| formula | symmetry | case | method | 600 K Seebeck coefficient when doped to 1e+18 carriers per cubic centimeter [μV K⁻¹] | 600 K Seebeck coefficient when doped to 1e+19 carriers per cubic centimeter [μV K⁻¹] | 600 K Seebeck coefficient when doped to 1e+20 carriers per cubic centimeter [μV K⁻¹] | 600 K Seebeck coefficient when doped to 1e+21 carriers per cubic centimeter [μV K⁻¹] |
|---|---|---|---|---|---|---|---|
| BaZrO3 (BZO) | No. 74 | holes in the valence band | HSE06 with spin–orbit coupling | 812 | 614 | 416 | 220 |